Computed values

When (Mg, Sn)-codoped w-GaN with Mg on 12.5% and Sn on 12.5% of cation sites (relaxed lattice parameters and positions (zero stress), one Ga₃₆Mg₆Sn₆N₄₈ SQS, no configurational averaging) is calculated with r²SCAN (remark: not checked against measurements), the static permittivity perpendicular to c (at fixed strain) is 10.14 and the static permittivity along c (at fixed strain) is 11.45.
When the elementary step CH₂N(CH)CH₂* + * → CH₂NCH₂* + CH* on Pt(111) is calculated with rev-vdW-DF2 (remark: this method missed its lab check), the activation barrier from the adsorbed reactant is 0.77 eV.